{"formula": "silicon vacancy close to the interface between a SiO2 overlayer and 4H-SiC(11-20)", "case": "2.3 Å into the 4H-SiC from interface 1, at a site bonded to 4 C", "xc": "HISS", "remark": "one site in one model; the defect moves or rebonds away from this site; its rebonding leaves an atom further out short of a bond; a broken-symmetry spin state; the same calculation in HSE06 missed its lab check", "U_eff = E(q+1) + E(q−1) − 2E(q) at q = +1 [eV]": 0.91, "U_eff = E(q+1) + E(q−1) − 2E(q) at q = 0 [eV]": 0.72}
{"formula": "near-interface V_Ga at HfO2/GaN(0001)", "case": "6.1 Å into the GaN from interface 1, the Ga face, (0001), of GaN against HfO2, at a site bonded to 4 N", "xc": "TASK", "remark": "one site in one model; the defect moves or rebonds away from this site; a broken-symmetry spin state; the same calculation in HSE06 missed its lab check", "U_eff = E(q+1) + E(q−1) − 2E(q) at q = +2 [eV]": -0.38, "U_eff = E(q+1) + E(q−1) − 2E(q) at q = +1 [eV]": -0.13}
{"formula": "N on O's site near the interface of SiO2 on Si3N4", "case": "0.3 Å into the amorphous Si3N4 from interface 2, at a site bonded to 2 Si", "xc": "TASK", "remark": "one site in one model; the same calculation in HSE06 missed its lab check", "U_eff = E(q+1) + E(q−1) − 2E(q) at q = 0 [eV]": 1.31}
{"formula": "Si-site vacancy close to the SiO2/Si0.5Ge0.5(001) interface with relaxed Si0.5Ge0.5", "case": "0.8 Å into the Si0.5Ge0.5 from interface 2, at a site bonded to 1 Ge + 2 O + 1 Si", "xc": "HSE06", "remark": "one site in one model; includes a wider rearrangement of the stack; this method missed its lab check", "U_eff = E(q+1) + E(q−1) − 2E(q) at q = +1 [eV]": 0.09}
{"formula": "interstitial H near the Si(001)/HfSiO4 interface", "case": "0.2 Å into the amorphous HfSiO4 from interface 1, the upper (001) face of Si against HfSiO4, bonded to 1 Si at charge +1, bonded to 1 Si at charge -1", "xc": "TASK", "remark": "one site in one model; its rebonding leaves an atom further out short of a bond; not converged with the cell's size; its depth differs with its charge; the same calculation in HSE06 missed its lab check", "U_eff = E(q+1) + E(q−1) − 2E(q) at q = 0 [eV]": -1.55}
{"formula": "interstitial O near the orthorhombic Hf0.5Zr0.5O2(100)/amorphous SiO2 interface", "case": "1.3 Å into the amorphous SiO2 from interface 1, bonded to 1 O + 1 Si at charge 0, bonded to 1 Hf + 1 Si at charge -2", "xc": "HSE06", "remark": "one site in one model; this method missed its lab check", "U_eff = E(q+1) + E(q−1) − 2E(q) at q = -1 [eV]": -1.28}
{"formula": "In on P's site near the interface of Al2O3 on In-terminated InP(001)", "case": "4.7 Å into the InP from interface 2, the lower cation-terminated (001) face of InP against Al2O3, at a site bonded to 4 In", "xc": "TASK", "remark": "one site in one model; includes a wider rearrangement of the stack; not converged with the cell's size; the same calculation in HSE06 missed its lab check", "U_eff = E(q+1) + E(q−1) − 2E(q) at q = +3 [eV]": 0.17, "U_eff = E(q+1) + E(q−1) − 2E(q) at q = +2 [eV]": 0.03}
{"formula": "near-interfacial In vacancy in the Al2O3/In0.5Ga0.5As(001) heterostructure (As-terminated substrate)", "case": "2.3 Å into the In0.5Ga0.5As from interface 2, the lower As-terminated (001) face of In0.5Ga0.5As against Al2O3, at a site bonded to 4 As", "xc": "HISS", "remark": "one site in one model; the defect moves or rebonds away from this site; the same calculation in HSE06 missed its lab check", "U_eff = E(q+1) + E(q−1) − 2E(q) at q = 0 [eV]": 0.02}
{"formula": "substitutional N on the O site in amorphous Ga-Zn-O (Ga:Zn = 1:2)", "case": "at an O site originally bonded to Ga at 1.77 Å, Zn at 1.90 Å, Zn at 1.96 Å", "xc": "HISS", "remark": "a learned potential made the glass; not checked against measurements, and a related check on crystals missed; a single hole may be bound too weakly; one site in one model", "correlation energy U including structural relaxation [eV]": 0.53}
{"formula": "interstitial O near the Si(001)/SiO2 interface", "case": "0.4 Å into the Si from interface 1, bonded to 2 Si at charge +2, bonded to 2 Si at charge -2", "xc": "HISS", "remark": "one site in one model; includes a wider rearrangement of the stack; its rebonding leaves an atom further out short of a bond; the defect moves or rebonds away from this site; its depth differs with its charge; the same calculation in HSE06 missed its lab check", "U_eff = E(q+1) + E(q−1) − 2E(q) at q = 0 [eV]": 6.29}
{"formula": "S on O's site near the interface of amorphous HfO2 on monolayer MoS2", "case": "1.4 Å into the amorphous HfO2 from interface 2, at a site bonded to 3 Hf", "xc": "HISS", "remark": "one site in one model; a nearby site is lower; a lower state of another sort isn't counted; includes a wider rearrangement of the stack; its depth differs with its charge; the same calculation in HSE06 missed its lab check", "U_eff = E(q+1) + E(q−1) − 2E(q) at q = +3 [eV]": -0.80}
{"formula": "substitutional Si on the C site near the Al2O3/4H-SiC(0001) interface", "case": "0.5 Å into the 4H-SiC from interface 2, the C face, (000-1), of 4H-SiC against Al2O3, at a site bonded to 1 O + 3 Si", "xc": "r2SCAN", "remark": "one site in one model; involves a charge that breaks a bond of the interface's own; not converged with the cell's size; the same calculation in HSE06 missed its lab check", "U_eff = E(q+1) + E(q−1) − 2E(q) at q = 0 [eV]": 0.91, "U_eff = E(q+1) + E(q−1) − 2E(q) at q = -1 [eV]": -0.28}
{"formula": "interstitial H near the interface of pseudomorphic Ge on Si(001)", "case": "0.0 Å into the Si from interface 1, bonded to 1 Ge + 1 Si at charge +1, bonded to 1 Si at charge -1", "xc": "TASK", "remark": "one site in one model; the same calculation in HSE06 missed its lab check", "U_eff = E(q+1) + E(q−1) − 2E(q) at q = 0 [eV]": -0.40}
{"formula": "O_i in low-density a-InGaZnO4 (ρ = 5.53 g/cm³)", "case": "mean over sites", "xc": "HSE06 (relaxed in HSE06)", "remark": "a learned potential made the glass; not checked against measurements, and a related check on crystals missed", "correlation energy U including structural relaxation [eV]": -0.44}
{"formula": "O interstitial near the amorphous HfO2/amorphous InGaZnO4 interface", "case": "0.8 Å into the amorphous InGaZnO4 from interface 2, bonded to 1 Hf + 1 In + 1 O at charge +1, bonded to 1 Ga + 2 Hf at charge -2", "xc": "TASK", "remark": "one site in one model; includes a wider rearrangement of the stack; the defect moves or rebonds away from this site; not converged with the cell's size; its depth differs with its charge; the same calculation in HSE06 missed its lab check", "U_eff = E(q+1) + E(q−1) − 2E(q) at q = -1 [eV]": -1.48}
{"formula": "Al vacancy near the Si3N4/Al0.25Ga0.75N interface, polar faces of Al0.25Ga0.75N", "case": "5.8 Å into the Al0.25Ga0.75N from interface 1, the metal face, (0001), of Al0.25Ga0.75N against Si3N4, at a site bonded to 4 N", "xc": "HISS", "remark": "one site in one model; the same calculation in HSE06 missed its lab check", "U_eff = E(q+1) + E(q−1) − 2E(q) at q = -1 [eV]": 0.30}